Computed values

compound  space group  case  functional  remark  result  observed
B20 CoSi  P213  -1% uniaxial strain along [001]  DFT-PBEsol  -  energy relative to the unstrained cell 1.142 meV/atom; uniaxial stress, positive in tension -3.299 GPa  -
Pb2SnTiO6  Pmm2  -  DFT-PBE  -  formation energy -1.9 eV/atom  -
WTiSSe3  P3m1  +3% biaxial strain in the (0001) plane, other dimensions held  r2SCAN+rVV10  -  density of states within about 0.2 eV of the Fermi level 0.175 states/eV per atom  -
Li8NiO5F  P63  -  DFT-r2SCAN  -  magnetic moment 0.0 μB/atom  -
MnPtGa  F-43m  -  DFT-PBEsol  not the ground state  magnetic moment 1.2 μB/atom  saturation moment per atom 1.06 μB (C1_b half-Heusler)
YGaN2  I41/amd  -  DFT (LDA)  doubtful: it includes the strain energy of another functional's geometry  formation energy -1.2 eV/atom  -
CoPt4Al7  P2/m  at 4 GPa  DFT-PBEsol  -  density of states within about 0.4 eV of the Fermi level 0.448 states/eV per atom  -
NiAsS3  -  two-dimensional crystal, on the lattice of NiPS3  DFT-PBE  -  magnetic moment 0.2 μB/atom  -